DFT results

Within r²SCAN+U, Mn3Ni2O8 [No. 166] is found to have a formation energy of -1.65 eV per atom.